monoclinic HfO₅W (Pm)
functional: GGA-PBE
minimum first-shell coordination distance d_min of W: 1.802 Å
first-shell W bond distance (max.): 2.110 Å

monoclinic MoW₃ (P2/m)
functional: GGA-PBEsol
minimum first-shell coordination distance d_min of W: 2.723 Å
first-shell W bond distance (max.): 2.737 Å

W2Mo2SeS7 (Cm)
functional: PBE+D3(BJ)
minimum first-shell coordination distance d_min of W: 2.401 Å
first-shell W bond distance (max.): 2.529 Å

NiWO4 (P2/c)
functional: GGA-PBEsol
minimum first-shell coordination distance d_min of W: 1.812 Å
first-shell W bond distance (max.): 2.103 Å

monoclinic HfNW (Cm)
functional: GGA-PBE
minimum first-shell coordination distance d_min of W: 2.099 Å
first-shell W bond distance (max.): 2.201 Å

monoclinic HfMo₂N₄W (P2/m)
functional: GGA-PBE
minimum first-shell coordination distance d_min of W: 2.190 Å
first-shell W bond distance (max.): 2.192 Å

monoclinic MgO₈W₂Zn (P2)
functional: GGA-PBE
minimum first-shell coordination distance d_min of W: 1.809 Å
first-shell W bond distance (max.): 2.156 Å

monoclinic MoSi₈W₃ (C2/m)
functional: GGA-PBEsol
minimum first-shell coordination distance d_min of W: 2.609 Å
first-shell W bond distance (max.): 2.621 Å

PbWS2Se2 (P2/m)
functional: rev-vdW-DF2
minimum first-shell coordination distance d_min of W: 2.422 Å
first-shell W bond distance (max.): 2.512 Å

monoclinic MoS₄W (C2/m)
functional: PBE+D3(BJ)
minimum first-shell coordination distance d_min of W: 2.400 Å
first-shell W bond distance (max.): 2.405 Å

monoclinic Mo₂Se₂Te₆WZr (Pm)
functional: rev-vdW-DF2
minimum first-shell coordination distance d_min of W: 2.574 Å
first-shell W bond distance (max.): 2.794 Å

monoclinic Mo₂S₆W (Cm)
functional: PBE+D3(BJ)
minimum first-shell coordination distance d_min of W: 2.400 Å
first-shell W bond distance (max.): 2.402 Å

monoclinic Mo₃Se₂Te₆W (Cm)
functional: rev-vdW-DF2
minimum first-shell coordination distance d_min of W: 2.542 Å
first-shell W bond distance (max.): 2.734 Å

monoclinic MoS₃SeW (Cm)
functional: PBE+D3(BJ)
minimum first-shell coordination distance d_min of W: 2.394 Å
first-shell W bond distance (max.): 2.527 Å

monoclinic MoSi₈Ti₄W₃ (Pm)
functional: r²SCAN
minimum first-shell coordination distance d_min of W: 2.479 Å
first-shell W bond distance (max.): 2.628 Å

monoclinic Se₄TaW (C2/m)
functional: PBE+D3(BJ)
minimum first-shell coordination distance d_min of W: 2.545 Å
first-shell W bond distance (max.): 2.553 Å